Simulation summary

ScZr$_{14}$Ti (Amm2)
functional: r2SCAN meta-GGA
abs(C$_Q$) for Ti: 4.84 MHz
frequency of the uppermost Ti NQR line: 1.02 MHz

Mg$_6$Pd$_2$Cu (P$\bar{3}$m1)
functional: r2SCAN meta-GGA
abs(C$_Q$) for Cu: 4.45 MHz
frequency of the uppermost Cu NQR line: 2.23 MHz

GdCrTeO6 (P-31c)
functional: r2SCAN+U
abs(C$_Q$) for Cr: 3.34 MHz
frequency of the uppermost Cr NQR line: 1.67 MHz
Te-site V$_{zz}$: 3.05 ×10²¹ V/m²
η of the EFG at Te: 0.04
O-site V$_{zz}$: 9.67 ×10²¹ V/m²
η of the EFG at O: 0.68

La$_6$PdCu (I4/mmm)
functional: r2SCAN meta-GGA
abs(C$_Q$) for Cu: 12.8 MHz
frequency of the uppermost Cu NQR line: 6.39 MHz

Cs$_2$Rh$_3$S$_4$ (Fmmm)
functional: r2SCAN+rVV10
abs(C$_Q$) for S: 7.85 MHz
frequency of the uppermost S NQR line: 3.93 MHz

RbCoScS3 (P21/m)
functional: r2SCAN meta-GGA
abs(C$_Q$) for Co: 41.4 MHz
frequency of the uppermost Co NQR line: 8.77 MHz
Sc-site V$_{zz}$: 1.63 ×10²¹ V/m²
η of the EFG at Sc: 0.44
abs(C$_Q$) for Sc: 8.67 MHz
frequency of the uppermost Sc NQR line: 1.82 MHz

ordered Hf$_{0.5}$Zr$_{0.5}$Pd$_2$Zn (P4/mmm)
functional: r2SCAN meta-GGA
abs(C$_Q$) for Zr: 0.236 MHz
frequency of the uppermost Zr NQR line: 0.071 MHz
Pd-site V$_{zz}$: 0.15 ×10²¹ V/m²
η of the EFG at Pd: 0.77
abs(C$_Q$) for Pd: 2.32 MHz
frequency of the uppermost Pd NQR line: 0.636 MHz

WC-type zirconium monosulfide (P$\bar{6}$m2)
functional: r2SCAN meta-GGA
abs(C$_Q$) for S: 1.62 MHz
frequency of the uppermost S NQR line: 0.809 MHz